Calculated properties

formula; symmetry; system; method; remark; result
clean W(100) surface after uptake of 30.0 F atoms/nm²; -; reaction 1/2 F2(g) → F(surface), A = 0.80 nm² per surface cell; rev-vdW-DF2//r²SCAN+rVV10; "r2SCAN+rVV10 missed its lab check; a rebuilt layer, which a real surface needn't reach; r2SCAN+rVV10's magnetism here may be an artefact"; "average reaction energy from zero to this coverage -3.59 eV; mean energy change of the reaction on going from 20.0 nm⁻² to this coverage -3.12 eV"
Ta(NtBu)(NEt2)3 adsorbed on bare TiN(111), ending in Ti; -; 0.68 intact molecules per nm²; r²SCAN+rVV10; "this method missed its lab check; the slab's magnetism is unchecked; the slab's magnetism is probably much exaggerated; at best metastable, as a reacted form is lower in r2SCAN+rVV10"; adsorption energy E_ads (negative = exothermic) -3.23 eV
HfSiO4; I41/amd; Au on Si's site; HSE06; "spin-orbit coupling matters here, and is left out; less sure for a partly filled d or f shell; the host's gap may be too narrow"; "charge-state transition level (2-/3-) referenced to the VBM 4.35 eV; charge-state transition level (2-/3-) under the CBM 2.90 eV"
initially bare 4H-SiC(11-20), after adsorbing 14.9 O per nm²; -; reaction 1/2 O2(g) → O(surface), 1.07 nm² cell; r²SCAN+rVV10; "this method missed its lab check on metals; a lower structure may exist; a rebuilt layer, which a real surface needn't reach"; "average reaction energy from zero to this coverage -3.98 eV; mean energy change of the reaction on going from 7.5 nm⁻² to this coverage -3.54 eV"
amorphous indium gallium zinc oxide with an atomic ratio of In:Ga:Zn = 3:1:1; -; "Zn atom (with a share of the trapped electrons; neighbours O at 1.89, 1.98 and 2.27 Å; nearest metal Ga at 2.33 Å; 1.76 Å from the defect) at an O vacancy with one H 3.9 Å away (charge -1; as H on metal; the missing O was bonded to 2 In and 1 Zn; the metals nearest to the vacant site are Ga at 1.1 Å, Zn at 1.8 Å, Zn at 2.0 Å, In at 3.3 Å and Zn at 3.4 Å)"; r2SCAN; "such values missed their lab check; a learned potential made the glass; it may ionize in a larger cell; metals trap two of the electrons, and in HSE06 such forms are almost never as stable as charge +1"; "C_Q (e²qQ/h) of ⁶⁷Zn 35.4 MHz; electric-field-gradient (EFG) asymmetry η 0.75"
CdTe (cadmium telluride); F-43m, No. 216; strained along the (100) plane normal, no lateral cell relaxation; PBEsol; "not checked against measurements; in r2SCAN an instability sets in before the peak"; "uniaxial-strain ideal strength σ_ideal at the first Cauchy stress maximum 11.6 GPa; engineering strain corresponding to the ideal tensile strength 48 %"
sapphire (alumina); -; Cu in an interstitial position, μ_tot(q = +1) = 0 μB, μ_tot(q = 0) = 1 μB; DD-r²SCAN; "one charge is never the lowest (negative U); from an extrapolated curve; such values missed their lab check"; "relaxation energy in charge state 0, from the equilibrium geometry of charge state +1 2.19 eV; Huang–Rhys factor for lattice relaxation after the charge-state change +1 → 0, evaluated in charge state 0 43"
cobalt on Al sites in the RuAl(110) / N-terminated TiN(111) coincidence interface; -; 1.64 nm² of interface per solute atom, surface cell ratio 13:21, relative rotation 11.3°, residual TiN strain 1.7% / -1.2%; PBEsol; "the same calculation in r2SCAN missed its lab check; an idealized interface, with no sites tried inside the TiN"; Rice-Wang strengthening energy per solute atom (positive = strengthening, negative = embrittling), solute remaining on the RuAl surface 0.15 eV
BN; F-43m; Be on B's site next to a vacancy of N, in its lowest form at each charge; HSE06; not checked against measurements; "relaxation volume ΔV_rel of the +2 charge state, Fermi energy at the valence band edge 6.1 Å3; charge-state +2 relaxation volume, Fermi level pinned to the conduction band edge 7.2 Å3; formation energy shift per percent of tensile biaxial (001) strain, q = +2, at EF = EV -240 meV/%; minimum ∂E_form/∂ε over orientations, uniaxial tension along [110] with lateral relaxation, charge state +2, Fermi level at Ev -159 meV/%; formation energy change per unit tensile strain under [110] uniaxial stress, highest value over orientations, q = +2, EF at the valence band maximum -84 meV/%"
Sc/Mo co-substituted Pca2₁ HfO2 (Sc on 12.5% of cation sites, Mo on 6.25% of cation sites); -; all stresses relaxed to zero, one SQS model Hf26Sc4Mo2O64, homogeneous (not domain-wall) switching with polar and spacer layers swapped; r2SCAN; not checked against measurements; "end-point energy difference of the switching path (final minus initial) at fixed dopant arrangement -0.6 meV per formula unit; c-axis spontaneous polarization, half the polarization change on switching 46.3 μC/cm²"
anatase titanium dioxide; -; Mn-on-Ti substitution, μ_tot(q = +1) = 2 μB, μ_tot(q = 0) = 3 μB; r2SCAN; "the same atoms are lower as another defect; the spin is unsure; may be a broken-symmetry spin state; from an extrapolated curve; such barriers missed their lab check, and real ones can be far lower"; electron capture barrier from Marcus theory (initial charge state +1) 0.76 eV
SiMe2(NMe2)2 adsorbed on bare Pt(111); -; 0.94 intact molecules per nm²; vdW-DF2; the same calculation in r2SCAN+rVV10 missed its lab check; adsorption energy E_ads (negative = exothermic) -1.03 eV
gas-phase reaction Nb(NH2)2F3 + NH3 → Nb(NH2)3F2 + HF; -; -; ωB97M-V//ωB97X-D3(BJ); this method missed its lab check on transition metals' reaction enthalpies; "enthalpy change from reactants to products at 298 K 88.2 kJ mol⁻¹; free enthalpy of reaction ΔrG at 100 °C and 1 bar 92.0 kJ mol⁻¹; free enthalpy of reaction ΔrG at 200 °C and 1 bar 92.7 kJ mol⁻¹; free enthalpy of reaction ΔrG at 300 °C and 1 bar 93.2 kJ mol⁻¹; free enthalpy of reaction ΔrG at 400 °C and 1 bar 93.5 kJ mol⁻¹"
B4 zinc oxide; -; Mo-on-Zn substitution, charge +3, spin 1/2, about Cs symmetry, nucleus: O with 1 Mo at 1.86 Å and 3 Zn at 2.10 to 2.20 Å, 1.86 Å from the atom with the most spin, mean of 2 alike; r²SCAN on HSE06 geometries; -; "e²qQ/h for ¹⁷O 2.64 MHz; spin density integrated over the atom's Voronoi cell 0.051 electrons"
α-cristobalite SiO2(101) surface with 4.9 single silanol groups per nm²; -; "C atom (in a molecule with no bond to the surface; bonded to 3 C and Ru; one of 3 alike) of intact adsorbed (2,4-dimethylpentadienyl)(ethylcyclopentadienyl)ruthenium, surface concentration Γ = 0.61 nm⁻²"; PBEsol ΔSCF on r²SCAN+rVV10 geometries; not checked against measurements; core-level C 1s binding-energy shift (relative to C bonded to 3 C and Ru in gaseous Ru(EtCp)(dmpd), a mean over 3 such atoms) 0.19 eV
non-crystalline In-Ga oxide of metal composition In:Ga = 2:1; -; "O atom (bonded to 2 In and 1 Ga; to 3 In and 1 Ga without the defect; 2.52 Å from the defect) at an O vacancy (charge +2; the missing O was bonded to 3 In; nearest metals In at 2.3 Å, In at 2.6 Å, Ga at 2.9 Å, In at 3.3 Å and Ga at 3.4 Å)"; LAK on r²SCAN geometries; "such values missed their lab check; a learned potential made the glass"; ¹⁷O quadrupolar coupling constant C_Q 5.04 MHz
wurtzite gallium nitride; P6_3mc, No. 186; pair made of Li in an interstitial position and a B-on-Ga substitution, charge +1, Cs symmetry, local vibrational mode: the 8th highest of 9, in a phonon gap; r2SCAN; -; "squared amplitude of the normalised mass-weighted eigenvector on one N atom at a distance of 1.79 Å from the defect B 0.25; proportion of the vibrational mode's kinetic energy localised on the boron of the defect 0.23; proportion of the vibrational mode's kinetic energy localised on the lithium of the defect 0.15; squared amplitude of the normalised mass-weighted eigenvector on one N atom at a distance of 1.58 Å from the defect B 0.04; kinetic energy fraction of the mode localized on the larger contributor of the 2 Ga neighbors at 2.41 Å from the defect Li 0.04; kinetic energy fraction of the mode localized on the smaller contributor of the 2 Ga neighbors at 2.41 Å from the defect Li 0.04"
C; Fd-3m; Au on C's site, charge 0, spin 3/2, about Td symmetry, nucleus: C with 3 C at 1.49 Å and 1 Au at 1.91 Å, 1.91 Å from the atom with the most spin, mean of 4 alike; HSE06; -; "¹³C hyperfine tensor eigenvalue with the smallest absolute value 1.31 MHz; A(¹³C) principal value (second largest in magnitude) 1.31 MHz; largest-magnitude principal value of the ¹³C hyperfine tensor 46.2 MHz; core contribution to A_iso(¹³C) -19.0 MHz"
RhAl (rhodium aluminide); Pm-3m, No. 221; Li diffusion by exchange with a vacancy, substitutional on the Al site, paired with V_Al; optB86b-vdW on r²SCAN geometries; "not checked against measurements; may not be converged with the cell's size"; impurity–vacancy binding energy (positive if attractive) -0.18 eV
reaction Ru(acac)3(g) + 69/4 O2(g) → Ru(s) + 15 CO2(g) + 21/2 H2O(g); -; acac: acetylacetonate; r²SCAN+rVV10//rev-vdW-DF2; this method missed its lab check, putting depositions too far uphill; "E_elec(products) − E_elec(reactants) -69.75 eV; ΔG at 200 °C with each gas at 1 bar -74.09 eV; ΔG at 300 °C with each gas at 1 bar -75.04 eV; ΔG at 400 °C with each gas at 1 bar -75.99 eV"
rhombohedral barium titanate; -; Ru-on-Ba substitution; r2SCAN; this charge state isn't settled; Bader charge of the Ru atom in charge state +6 2.13 e
RuCp2 adsorbed on fluorinated MgO(111), with 13.1 bridging F per nm²; -; 1.09 intact molecules per nm²; ωB97M-V//r²SCAN+rVV10; not checked against measurements; adsorption energy E_ads (negative = exothermic) -0.41 eV
A-lanthanum oxide; -; pair made of an Y-on-La substitution and an Al-on-La substitution, charge -1, spin 1/2, about Cs symmetry, nucleus: La with 7 O at 2.34 to 2.74 Å, 6.64 Å from the atom with the most spin, mean of 2 alike; DD-PBE0 on HSE06 geometries; -; spin density integrated over the atom's Voronoi cell 0.004 electrons
TiSi2 (titanium disilicide); Cmcm, No. 63; freestanding 2.25 nm thick membrane with (010) surface orientation, made, 16 atomic planes, both surfaces ending in Si 1.99 Å above the adjacent Ti plane as cut; PBEsol on rescaled r²SCAN geometries; -; electronic density of states at the Fermi energy, N(EF) 0.415 states/(eV atom)
monoclinic HfO2; P21/c; Sr on Hf's site next to Ta on Hf's site, charge -1; r2SCAN; -; "q_Bader(O) for one atom 4.0 Å from the defect center -1.35 e; average partial charge from Bader analysis of 3 hafnium atoms 4.5 Å away from the defect center 2.64 e; q_Bader(O) for one atom 5.7 Å from the defect center -1.29 e"
adsorbate-free As-terminated Si(001) surface with 2×1 periodicity; -; neutral Pb atom on Si's site, lateral cell area of 2.36 nm²; HSE06-D3(BJ)//r²SCAN+rVV10; r2SCAN+rVV10 missed its lab check; "E_seg(9→2), negative = favourable -0.57 eV; E_seg(9→3), inter-row site, negative = favourable -0.47 eV; fourth-layer segregation energy between the dimer rows, referenced to the ninth layer, negative if favourable -0.34 eV; ΔE_seg (L9 → L4, sub-dimer-row site), <0 favourable 0.27 eV; ΔE(9→6), negative when favorable -0.02 eV"
a regular Si-Si bond with added F near the interface of SiO2 on relaxed Si0.5Ge0.5(001); -; 0.7 Å into the Si0.5Ge0.5 from interface 2; HISS; "one site in one model; the passivant doesn't stay bonded at the defect; the same calculation in HSE06 missed its lab check"; +1/-1 trap level above the Si0.5Ge0.5 valence band edge 0.65 eV
NbN (niobium nitride); P-6m2, No. 187; interstitial Cl (Cl(i)) diffusion, at the energy minimum Cl displaces one N atom and sits on its lattice site; RPBE on rescaled r²SCAN geometries; "not checked against measurements; the small cell strains the interstitial, raising its energy; the small cell strains the saddle, raising its energy; a lower path may have been missed; reaching this path from the most stable site may cost more"; "classical energy barrier to three-dimensional migration (no ZPE) 3.90 eV; Em for 3D diffusion (incl. r2SCAN ZPE) 3.89 eV"
the aqueous cleavage of the Si-O bond of Si(CH3)(OH)2-OSi(OH)3 (a cluster model of a low-k organosilicate) by H2F3⁻; -; 3 further explicit waters, etchant at 1 mol/L, associative path; r²SCAN-D4/SMD//B3LYP-D4; this method missed its lab check; "maximum Gibbs energy rise from the reactants or any minimum to a later transition state at 25 °C 61.8 kJ mol⁻¹; log10(k_Eyring/s⁻¹) per bond at 25 °C with 1 mol/L etchant 2.0"
MoP (molybdenum phosphide); P-6m2, No. 187; WC-type phase, stretched in the [0001] direction under uniaxial stress conditions; r2SCAN; -; true stress at 15% tensile strain 36.8 GPa
H_O in a-InSbO (In:Sb = 5:1); -; sample of 6 electron-trapping sites, Fermi energy at the conduction band edge; r2SCAN; "a learned potential made the glass; not checked against measurements"; percentage of sites with q = +1 as the lowest-energy charge state 100 %
wurtzite AlN(0001) capacitor with Ru(0001) electrodes under short-circuit boundary conditions; -; 8 cation planes thick, hcp Ru strained to fit the film, abrupt single-domain model, with 1 N added for each outermost cation at its top interface, at the top electrode; LDA on r²SCAN+rVV10 geometries; "the same calculation in r2SCAN+rVV10 missed its lab check; includes any change in the interface's bonding"; electron barrier with polarization pointing away from the electrode minus that with it pointing toward the electrode 0.05 eV